Calculated properties

Crystal & Symmetry & Case & Functional & Density of states within about 0.4 eV of the Fermi energy [states/eV per atom] \\
\hline
SnGe2 & I41/amd & Al substituting for Sn, 1 in 10 & r2SCAN+rVV10 & 0.146 \\